Simulation summary

## CaPtAu2 (space group P4/mmm)
optPBE-vdW results
density of states within about 0.2 eV of the Fermi energy: 0.190 states/eV per atom
avg. Fermi velocity v_F: 8.613 10⁵ m/s
shear modulus (VRH average): 31.49 GPa
polycrystalline Young's modulus (Hill): 85.67 GPa
elastic modulus C11: 139.6 GPa
elastic modulus C12: 76.89 GPa

## trigonal GaB₂NSb₂ (space group P3m1)
PET-OMAD-S (machine-learned potential) results
elastic modulus C44: 46.60 GPa
Poisson's ratio (Hill): 0.248
longitudinal sound velocity v_l (polycrystalline): 5.489 km s⁻¹
polycrystalline shear wave velocity: 3.178 km s⁻¹
Debye temperature Θ_D from the average sound velocity: 417.3 K

## In2Ga2AsP3 (space group Pmm2)
r²SCAN results
remark: without LO-TO splitting
highest Γ-point phonon frequency: 354 1/cm

## orthorhombic In₂GeSTe₂ (space group Fmm2)
r²SCAN results
V/N: 26.8 Å3/atom

## InAl4Sb4As (space group R3m)
r2SCANh results
computed E_g: 0.68 eV

## monoclinic In₂SSe₂ (space group Cm)
r²SCAN results
heat of formation: -0.69 eV/atom

## Ca2NiPtIn4 (space group Amm2)
MACE-MPA-0 (machine-learned potential) results
remark: without LO-TO splitting
highest Γ-point phonon frequency: 169 1/cm

## orthorhombic Mn₄Fe₂Si₅Ge (space group Imm2)
r²SCAN results
calculated density: 5.479 g cm⁻³
mean nearest-neighbour (NN) spacing: 2.416 Å
lattice constant a: 4.942 Å
unit-cell edge length b: 7.949 Å
unit cell dimension c: 8.403 Å
average distance from Ge to its 6 nearest neighbors: 2.460 Å

## wurtzite ZnO (space group P6₃mc), +1.8% shear, axes [11̄00] and [112̄0]
Tersoff (force field) results
E_strain: 0.559 meV/atom
shear stress τ: 0.826 GPa

## rhombohedral Co₃RuGeSi₃ (space group R3)
r²SCAN results
magnetic moment per atom: 0.16 μB per atom

## monoclinic Ca₄Mg₂Sb₃As (space group Cm), lattice parameters set to Sr₄Mg₂Sb₃As values
r²SCAN results
remark: without LO-TO splitting
highest Γ-point phonon frequency: 241 1/cm

## monoclinic Ba₂La₂Te₃S (space group Cm)
r²SCAN results
V/N: 35.8 Å3/atom

## Ba3V2O8 (space group R-3m), +1.5% uniaxial strain along [1-100], other dimensions held
PBEsol results
lowest q = 0 optical phonon frequency ν_opt (minus sign if imaginary): 24.53 1/cm
orientationally averaged electronic relative permittivity ε_r,∞: 3.996
long-wavelength refractive index n_∞ averaged over polarisation directions: 1.999

## rhombohedral NbV₂S₆ (space group R3̄)
rVV10 results
density of states within about 0.2 eV of the Fermi energy: 0.592 states/eV per atom
spin polarization near E_F: 21.57 %
maximum spin magnetic moment on a single atom: 0.774 μ_B

## orthorhombic Li₃Nb₂VCo₃Al₃ (space group Imm2)
LDA results
remark: doubtful: the gap is so narrow that the bands may be inverted
conduction-band effective mass: 0.35 m_0

## K4SnGeSe2Te2 (space group Pm)
r²SCAN results
conduction-band effective mass: 0.37 m_0